Calculated properties

compound, space group, theory, result
BaPuB2O6, "R-3, No. 148", hybrid DFT (HSE06), calculated direct band gap 2.90 eV
Mg2K3H7, "I4/mmm, No. 139", hybrid DFT (HSE06), calculated direct band gap 4.86 eV; calculated Eg^SOC 4.52 eV